DFT results

orthorhombic ZrSPo (space group Pnma, #62)
functional: HSE06+D3(BJ)
E_f: -1.31 eV atom⁻¹

orthorhombic MgCdZnHgSe₄ (space group Pmm2, #25)
functional: SCAN+rVV10
E_f: -0.74 eV atom⁻¹

monoclinic ordered TiTe₁.₂₅S₀.₇₅ (space group Cm, #8)
functional: TM
remark: doubtful: it includes the strain energy of another functional's geometry
E_f: -1.00 eV atom⁻¹

C24H15F6O8SbS8 (space group P-1)
functional: r2SCAN+rVV10
E_f: -0.48 eV atom⁻¹

Cu2CdGeS4 (space group P1)
functional: DFT (PBEsol)
E_f: -0.42 eV atom⁻¹

tetragonal Nb-V-Cr compound Nb₂VCr (space group P4/mmm, #123)
functional: MACE-MPA-0 (machine-learned potential)
E_f: 0.04 eV atom⁻¹

orthorhombic barium nickel germanide (BaNiGe₂) (space group Cmcm, #63)
functional: r2SCAN meta-GGA
E_f: -0.47 eV atom⁻¹

PdAgSn6 (space group R-3)
functional: HSE06 hybrid DFT
E_f: -0.02 eV atom⁻¹

orthorhombic Mn-Pt-Pd compound MnPt₃Pd (space group Imm2, #44)
functional: DFT (PBEsol)
remark: not the ground state
E_f: -0.15 eV atom⁻¹

rhombohedral CaS₂C₂O₆Br₆ (space group R-3, #148)
functional: r2SCAN+D3(BJ)
remark: doubtful: it includes the strain energy of another functional's geometry
E_f: -1.02 eV atom⁻¹

monoclinic CaZrP₂O₈ (space group C2/m, #12)
functional: DFT-LDA
remark: doubtful: it includes the strain energy of another functional's geometry
E_f: -3.12 eV atom⁻¹

C16H12N8Te2 (space group P-1)
functional: rVV10
E_f: 0.10 eV atom⁻¹

KAsS3 (space group Immm)
functional: mBEEF
remark: doubtful: it includes the strain energy of another functional's geometry
E_f: -0.59 eV atom⁻¹

monoclinic Ni-Ag-Rh compound NiAgRh₃ (space group Cm, #8)
functional: DFT (PBEsol)
E_f: 0.18 eV atom⁻¹

triclinic Al₄Si₂SeS (space group P1, #1)
functional: WC
E_f: -0.28 eV atom⁻¹

monoclinic SiF₄ (space group C2/c, #15)
functional: r2SCAN+D3(BJ)
E_f: -3.35 eV atom⁻¹

hexagonal Y-Ni-Ga compound YNi₂Ga (space group P6₃/mmc, #194)
functional: SCAN+rVV10
remark: doubtful: it includes the strain energy of another functional's geometry
E_f: -0.61 eV atom⁻¹

tetragonal calcium silver sulfide (CaAgS₂) (space group P4/mmm, #123)
functional: DFT (PBEsol)
E_f: -1.04 eV atom⁻¹

trigonal lead mercury zinc sulfide (Pb₂Hg₃ZnS₆) (space group P3m1, #156)
functional: WC
remark: doubtful: it includes the strain energy of another functional's geometry
E_f: -0.27 eV atom⁻¹

HfZrVTe6 (space group R3)
functional: MACE-MPA-0 (machine-learned potential)
remark: doubtful: it includes the strain energy of another functional's geometry
E_f: -0.66 eV atom⁻¹

C17H10N5O8S4 (space group P-1)
functional: optB86b-vdW
remark: doubtful: it includes the strain energy of another functional's geometry
E_f: -0.16 eV atom⁻¹

monoclinic Fe-Ni compound Fe₇Ni (space group P2/m, #10)
functional: DFT (PBEsol)
E_f: 0.02 eV atom⁻¹

cubic Hf-Co-Mg compound Hf₂CoMg (space group F-43m, #216)
functional: DFT (PBEsol)
E_f: 0.30 eV atom⁻¹

monoclinic C₁₆H₈F₂N₂Se₂ (space group P2₁/c, #14)
functional: rVV10
E_f: -0.13 eV atom⁻¹